DFT results

formula	space group	functional	remark	top optical phonon [cm⁻¹]
ordered Sn₀.₅Ge₀.₅C₇	P4̄m2, no. 115	SevenNet-l3i5 (machine-learned potential)	without LO-TO splitting	1067
SnZrO₄	I4̄m2, no. 119	DFT (PBEsol)	without LO-TO splitting	694